Calculated properties

## bare W(110) surface, reaction [C6H6N]* + TaCl5 → Cl* + [C6H6N]TaCl4* at a full inhibitor layer of aniline (bound by aniline → C6H6N* + ½ H2; 2.7 per nm²), at a gas pressure of 10 Pa, in a 1.48 nm² simulation cell
transition-state theory on rev-vdW-DF2//r2SCAN+rVV10 results
remark: not checked against measurements; an unconfirmed saddle; with estimated vibrations
Arrhenius activation energy of the reaction from the adsorbed state (400 °C): 0.25 eV
log10 of the rate constant of the reaction from the adsorbed state in s⁻¹ (400 °C): 11.3
log10 of the reverse rate constant in s⁻¹ (400 °C): 10.9
log10 of the forward rate per site in s⁻¹, ignoring the reverse reaction (400 °C): 3.9